Simulation summary

[MACE-MPA-0 (machine-learned potential)] ordered Hg₀.₅Zn₀.₅Te (space group P3m1, no. 156): V/N = 33 Å³ per atom
[r2SCAN] ordered In₀.₅Ga₀.₅Te, substitutional Ni on the In site in a sheet, 1 in 9: unit-cell parameter a = 4.197 angstrom, distance between the outermost atomic planes = 5.351 angstrom, average distance from the impurity site to the 4 nearest atoms = 2.451 angstrom, ΔA_atom/A_atom = -0.561 %